DFT results

Compound & Symmetry & Method & Remark & Formation energy [eV per atom] & expt. \\
\hline
Ta2WMoP4 & P3m1 & SevenNet-l3i5 (machine-learned potential) & - & -0.80 & - \\
Ni2PdPtSi4 & Pm, No. 6 & DFT (r2SCAN) & - & -0.51 & - \\
hexagonal AlO3Y & P63/mmc, No. 194 & optB88-vdW & - & -3.62 & AlO3Y (perovskite, Pnma): formation enthalpy = -1813.4 kJ/mol (298 K) \\
CuNi & Cmmm, No. 65 & DFT (PBE) & - & 0.06 & - \\
O6PbRu2Sr & Fm-3m, No. 225 & MACE-MPA-0 (machine-learned potential) & - & -1.46 & - \\
HfNiRuSi2 & I-4m2, No. 119 & DFT (PBEsol) & doubtful: it includes the strain energy of another functional's geometry & -0.76 & - \\
CuInTe2 & P3m1, No. 156 & PET-MAD-S 1.6 (machine-learned potential) & - & -0.32 & CuInTe2 (I-42d): formation enthalpy = -107.1 kJ/mol \\
Si5C4Ge & P3m1 & DFT (PBEsol) & - & -0.02 & - \\
Co2RuPd2Si5 & P4mm & DFT (PBE) & doubtful: it includes the strain energy of another functional's geometry & -0.33 & - \\
Na2TiMoO6 & R3 & LAK & doubtful: it includes the strain energy of another functional's geometry & -2.60 & - \\
CaMgO2 & P3m1, No. 156 & vdW-DF2 & doubtful: it includes the strain energy of another functional's geometry & -3.07 & - \\
ClMn2P & P3m1, No. 156 & DFT (PBEsol) & not the ground state & -0.08 & - \\